Simulation summary

Sr2RuTiO6 in I4/m, #87
functional: PBE
Fermi-level density of states: 0.213 states/eV per atom
spin polarisation in the vicinity of the Fermi level: -94.67 %
maximum local spin moment: 1.354 Bohr magnetons

WTiCN in P-3m1, #164, biaxial ε_∥ = +1.5%, (0001) plane
functional: WC
Fermi-level density of states: 0.661 states/eV per atom